{"formula": "ClFSr", "sg": "P4/nmm, tetragonal", "xc": "HSE06@PBE", "calculated band-gap energy [eV]": 7.28}
{"formula": "YAl2N3", "sg": "Cmc21", "case": "+1% uniaxial strain along [010]", "xc": "DFT (PBE)", "me* [m_e]": 0.61}